compound & symmetry & system & method & near-Fermi-level density of states (DOS, window half-width ≈ 0.2 eV) [states/eV per atom] \\
\hline
Nb2CSe2 & R-3m & sheet, 2 layers & rVV10 & 0.243 \\